First-principles data

ScN (space group Fm-3m), coherent twin boundary through the anions on (111), repeated every 28 Å / r2SCAN (remark: not checked against measurements; a shift away from the gap comes only from the repetition) / calculated BGN 0.047 eV / valence band edge shift with respect to the perfect crystal 0.135 eV / CBM shift relative to the perfect crystal 0.088 eV
boron arsenide (space group F-43m, cubic), intrinsic stacking fault (ISF) on (111), under 3% compressive strain along the plane's normal, counting the work against that constant stress, repeated every 46 Å / TASK on r2SCAN geometries (remark: not checked against measurements; a shift away from the gap comes only from the repetition) / calculated BGN -0.037 eV / valence band edge shift with respect to the perfect crystal -0.022 eV / CBM shift relative to the perfect crystal 0.015 eV